First-principles data

rhombohedral FeMn3Hf2 (R-3m, #166), uniaxial strain ∥ [0001]: +2% | OFR2 | net magnetic moment μ: 0.58 μB per atom